Computed values

the reaction NH3* → NH2* + H* on Mo(110) precovered with 10.7 O per nm², 1.12 nm² cell
functional: optB88-vdW//rev-vdW-DF2
remark: the same calculation in rev-vdW-DF2 missed its lab check on clean surfaces' barriers; the layer has a lower arrangement that the search missed; the barrier may be too high, as the path starts above the reactants' lowest state; any barrier to entering the layer is left out
saddle-point energy with respect to the gaseous reactant: -0.12 eV